Computed values

When K3Bi3TeS2Se3 (Cm) is calculated with DFT-r2SCAN, the ΔE_f is -0.88 eV per atom.